Calculated properties

In-doped wurtzite CdS (P6₃mc) with In on 2.78% of the Cd sites (5.5×10²⁰ cm⁻³), periodic array of neutral dopants, at the undoped r2SCAN+rVV10 lattice, no spin-orbit coupling by LAK on r2SCAN geometries (remark: the same calculation in HSE06 missed its lab check) → calculated change in the band gap (undoped host with as many electrons in jellium) 0.000 eV, rise of the absorption edge (undoped host with as many electrons in jellium) 1.026 eV, optical effective mass (undoped host with as many electrons in jellium) 0.382 m_e, unscreened plasma energy (undoped host with as many electrons in jellium) 1.41 eV